Calculated properties

With r2SCAN+U+rVV10, we obtain for Mg3VBr8 (R-3m) a V–Br nearest-neighbor distance of 2.65 Å and a Mg–Br nearest-neighbor distance of 2.67 Å.
Calculations on RbIn2NpI6 (No. 146) with r2SCAN+U yield an electric field gradient (EFG) V_zz at rubidium nuclei of 1.15 ×10²¹ V/m², an EFG asymmetry parameter η at the Rb site of 0.00, a Rb quadrupolar coupling constant C_Q (absolute value) of 3.72 MHz and a highest pure quadrupole resonance frequency of rubidium of 1.86 MHz.